BiGaO₆Sb in No. 163 | DFT-r2SCAN | interband ε2 (3 eV): 1.4 | interband ε2 (5 eV): 0.64
indium antimonide (In₅Sb) in No. 38 | DFT-r2SCAN | interband ε2 (0.5 eV): 149 | interband ε2 (0.75 eV): 132 | interband ε2 (1 eV): 89 | interband ε2 (1.25 eV): 66 | interband ε2 (1.5 eV): 41 | interband ε2 (2 eV): 24
intermetallic HfNbAl₂ in No. 123 | DFT-r2SCAN | interband ε2 (3 eV): 15 | interband ε2 (5 eV): 10
La3Cu2In9 in Immm | DFT-r2SCAN | interband ε2 (0.5 eV): 61 | interband ε2 (0.75 eV): 44 | interband ε2 (1 eV): 38 | interband ε2 (1.25 eV): 34 | interband ε2 (1.5 eV): 34 | interband ε2 (2 eV): 23
SrNiGeSi2 in I4mm | DFT-r2SCAN | interband ε2 (3 eV): 17 | interband ε2 (5 eV): 11
intermetallic BaPt₅Sn₃ in No. 63 | DFT-r2SCAN | interband ε2 (3 eV): 9.1 | interband ε2 (5 eV): 6.3
intermetallic TiNi₄Ir in No. 216 | DFT-r2SCAN | interband ε2 (3 eV): 23 | interband ε2 (5 eV): 6.7
intermetallic MgPd₂Sn in No. 225 | DFT-r2SCAN | interband ε2 (3 eV): 12 | interband ε2 (5 eV): 6.2
intermetallic Ba₂MgIn₄Al₃ in No. 115 | DFT-r2SCAN | interband ε2 (3 eV): 16 | interband ε2 (5 eV): 4.1
Ba3Ga2As4 in C2/m | r2SCAN+rVV10 | interband ε2 (3 eV): 13 | interband ε2 (5 eV): 11
intermetallic RuRh₂Al₈ in No. 71 | DFT-r2SCAN | interband ε2 (0.5 eV): 37 | interband ε2 (0.75 eV): 22 | interband ε2 (1 eV): 15 | interband ε2 (1.25 eV): 12 | interband ε2 (1.5 eV): 11 | interband ε2 (2 eV): 12
intermetallic Ti₂W₅ in No. 166 | DFT-r2SCAN | interband ε2 (0.5 eV): 90 | interband ε2 (0.75 eV): 49 | interband ε2 (1 eV): 38 | interband ε2 (1.25 eV): 34 | interband ε2 (1.5 eV): 27 | interband ε2 (2 eV): 25
titanium molybdenum silicide (Ti₂Mo₃Si₃) in No. 72 | DFT-r2SCAN | interband ε2 (0.5 eV): 94 | interband ε2 (0.75 eV): 55 | interband ε2 (1 eV): 45 | interband ε2 (1.25 eV): 40 | interband ε2 (1.5 eV): 33 | interband ε2 (2 eV): 23
Sr2RuIrIn4 in Amm2 | DFT-r2SCAN | interband ε2 (3 eV): 10 | interband ε2 (5 eV): 4.8
SrNiCuSi in P-3m1 | DFT-r2SCAN | interband ε2 (0.5 eV): 37 | interband ε2 (0.75 eV): 25 | interband ε2 (1 eV): 12 | interband ε2 (1.25 eV): 12 | interband ε2 (1.5 eV): 11 | interband ε2 (2 eV): 12
V3MoMn4 in Pmmm | DFT-r2SCAN | interband ε2 (3 eV): 26 | interband ε2 (5 eV): 11
magnesium hafnium tin carbide (MgHf₄SnC₂) in No. 187 | DFT-r2SCAN | interband ε2 (0.5 eV): 63 | interband ε2 (0.75 eV): 43 | interband ε2 (1 eV): 23 | interband ε2 (1.25 eV): 21 | interband ε2 (1.5 eV): 18 | interband ε2 (2 eV): 16
Bi₂Ge₂Zr₅ in No. 64 | DFT-r2SCAN | interband ε2 (0.5 eV): 59 | interband ε2 (0.75 eV): 44 | interband ε2 (1 eV): 37 | interband ε2 (1.25 eV): 26 | interband ε2 (1.5 eV): 20 | interband ε2 (2 eV): 15
intermetallic Y₃Mg₃Ag₂ in No. 189 | DFT-r2SCAN | interband ε2 (0.5 eV): 64 | interband ε2 (0.75 eV): 52 | interband ε2 (1 eV): 33 | interband ε2 (1.25 eV): 22 | interband ε2 (1.5 eV): 16 | interband ε2 (2 eV): 14
intermetallic MnFe₅ in No. 65 | DFT-r2SCAN | interband ε2 (3 eV): 15 | interband ε2 (5 eV): 6.3
intermetallic Y₂InSn in No. 38 | DFT-r2SCAN | interband ε2 (3 eV): 12 | interband ε2 (5 eV): 12
intermetallic VCrMn₂ in No. 123 | DFT-r2SCAN | interband ε2 (0.5 eV): 22 | interband ε2 (0.75 eV): 14 | interband ε2 (1 eV): 11 | interband ε2 (1.25 eV): 15 | interband ε2 (1.5 eV): 18 | interband ε2 (2 eV): 18
yttrium rhodium germanide (Y₃Rh₂Ge₄) in No. 12 | DFT-r2SCAN | interband ε2 (0.5 eV): 53 | interband ε2 (0.75 eV): 38 | interband ε2 (1 eV): 29 | interband ε2 (1.25 eV): 23 | interband ε2 (1.5 eV): 21 | interband ε2 (2 eV): 18
scandium hafnium sulfide (Sc₆HfS₈) in No. 225 | DFT-r2SCAN | interband ε2 (3 eV): 0.92 | interband ε2 (5 eV): 5.5
intermetallic Ta₂FeRh in No. 123 | DFT-r2SCAN | interband ε2 (0.5 eV): 81 | interband ε2 (0.75 eV): 55 | interband ε2 (1 eV): 48 | interband ε2 (1.25 eV): 39 | interband ε2 (1.5 eV): 28 | interband ε2 (2 eV): 20
intermetallic Y₆ZnIn₅ in No. 65 | DFT-r2SCAN | interband ε2 (0.5 eV): 8.7 | interband ε2 (0.75 eV): 13 | interband ε2 (1 eV): 28 | interband ε2 (1.25 eV): 41 | interband ε2 (1.5 eV): 38 | interband ε2 (2 eV): 25
lanthanum gallium germanide (La₄Ga₂Ge₅) in No. 10 | DFT-r2SCAN | interband ε2 (0.5 eV): 41 | interband ε2 (0.75 eV): 30 | interband ε2 (1 eV): 29 | interband ε2 (1.25 eV): 31 | interband ε2 (1.5 eV): 28 | interband ε2 (2 eV): 19
CeNiP in P63/mmc | DFT-r2SCAN | interband ε2 (0.5 eV): 18 | interband ε2 (0.75 eV): 18 | interband ε2 (1 eV): 21 | interband ε2 (1.25 eV): 27 | interband ε2 (1.5 eV): 26 | interband ε2 (2 eV): 16
intermetallic YMgAu in No. 189 | DFT-r2SCAN | interband ε2 (0.5 eV): 74 | interband ε2 (0.75 eV): 49 | interband ε2 (1 eV): 25 | interband ε2 (1.25 eV): 24 | interband ε2 (1.5 eV): 18 | interband ε2 (2 eV): 19
intermetallic Mg₃IrPd₂ in No. 65 | DFT-r2SCAN | interband ε2 (3 eV): 8.7 | interband ε2 (5 eV): 4.9
intermetallic SrMg₄AgZn₂ in No. 166 | DFT-r2SCAN | interband ε2 (0.5 eV): 75 | interband ε2 (0.75 eV): 55 | interband ε2 (1 eV): 43 | interband ε2 (1.25 eV): 30 | interband ε2 (1.5 eV): 28 | interband ε2 (2 eV): 18
GeLa₆P₂Se₃ in No. 12 | r2SCAN+rVV10 | interband ε2 (0.5 eV): 2.3 | interband ε2 (0.75 eV): 1.5 | interband ε2 (1 eV): 2.0 | interband ε2 (1.25 eV): 4.1 | interband ε2 (1.5 eV): 5.0 | interband ε2 (2 eV): 3.8